Task: estimate the HSE06 hybrid DFT result for ordered Mg$_{0.25}$Hg$_{0.25}$Zn$_{0.5}$S(11-20) (space group R3m) (thickness t = 5.9 Å).
Answer: calculated bandgap energy 3.15 eV

Task: estimate the DFT-LDA result for SrMgSi$_4$ (space group P6/mmm).
Answer: calculated bandgap energy 0.00 eV

Task: estimate the rMS-RPBEl result for ordered Sn$_{0.4}$Ge$_{0.6}$Se$_{0.4}$Te$_{0.6}$(11-20) (space group R3m) (thickness t = 8.3 Å).
Answer: calculated bandgap energy 0.72 eV

Q: What does HISS give for LaAuS$_2$(0 0 1) (space group Pmma) (thickness t = 11.5 Å)?
A: The calculated bandgap energy is 1.79 eV.

Q: What does r2SCAN+D3(BJ) give for ordered AuAsSe$_{0.75}$S$_{0.25}$ (space group P1)?
A: The calculated bandgap energy is 0.50 eV.

Task: estimate the HSE06 hybrid DFT result for TaNb$_2$Mo$_{13}$ (space group P4/mmm).
Answer: calculated bandgap energy 0.00 eV

Task: estimate the HSE06 hybrid DFT result for Au$_2$Cu$_2$Sn$_3$Bi (space group P3m1).
Answer: calculated bandgap energy 0.00 eV

Task: estimate the HSE06 hybrid DFT result for AlIn$_4$GaP$_4$As$_2$ (space group Cm).
Answer: calculated bandgap energy 1.40 eV

Task: estimate the r2SCAN meta-GGA result for ordered Rb$_{0.5}$K$_{0.5}$SbS$_2$(1 0 0) (space group C2) (thickness t = 19.0 Å).
Answer: calculated bandgap energy 1.93 eV

Task: estimate the HISS+SOC result for Li$_3$Ba$_2$NbN$_4$(0 0 1) (space group C2/c) (thickness t = 4.8 Å).
Answer: calculated bandgap energy 2.22 eV

Q: What does HSE12s give for Nb2Te3 (space group P21/m)?
A: The calculated bandgap energy is 0.00 eV.

Task: estimate the HSE06 hybrid DFT result for Al$_3$PAs$_2$(1 0 0) (space group Cmc2$_1$) (thickness t = 11.9 Å).
Answer: calculated bandgap energy 2.39 eV

Q: What does HSE12s give for the (100) surface of LaRu2Ge2 (space group I4/mmm) (6.4 Å film)?
A: The calculated bandgap energy is 0.00 eV.

Q: What does HSE06 hybrid DFT give for WIr(1 1 0) (space group P4/mmm) (thickness t = 5.8 Å)?
A: The calculated bandgap energy is 0.00 eV.

Q: What does HSE06 hybrid DFT give for SnPtO$_4$(0 1 0) (space group Cmmm) (thickness t = 6.6 Å)?
A: The calculated bandgap energy is 0.98 eV.

Task: estimate the r2SCAN meta-GGA result for VCrMnSi (space group F-43m) (remark: doubtful).
Answer: calculated bandgap energy 0.00 eV

Q: What does HSEsol give for Ta$_5$W$_6$Mo(0 0 1) (space group Immm) (thickness t = 13.5 Å)?
A: The calculated bandgap energy is 0.00 eV.

Q: What does WC give for Cd$_2$ZnSeTe$_2$(0 1 0) (space group Cmc2$_1$) (thickness t = 11.4 Å)?
A: The calculated bandgap energy is 1.40 eV.

Task: estimate the r2SCAN+rVV10 result for HfPtSi$_2$(0 1 0) (space group Pmn2$_1$) (thickness t = 17.1 Å).
Answer: calculated bandgap energy 0.00 eV

Q: What does DFT (PBEsol) give for MoRu$_4$Al$_3$(1 0 0) (space group I4/mmm) (thickness t = 8.5 Å)?
A: The calculated bandgap energy is 0.00 eV.

Q: What does HSEsol give for the (101) surface of La4RhPd (space group P4/mcc) (4.7 Å film)?
A: The calculated bandgap energy is 0.00 eV.

Q: What does r2SCAN meta-GGA give for La$_2$CuSi (space group R3m)?
A: The calculated bandgap energy is 0.00 eV.

Q: What does r2SCAN+D3(BJ)-ATM give for Ag$_7$In$_3$ (space group C2/m)?
A: The calculated bandgap energy is 0.00 eV.

Task: estimate the vdW-DF2 result for the (11-20) surface of ZrCuSn (space group P-6m2) (6.6 Å film).
Answer: calculated bandgap energy 0.00 eV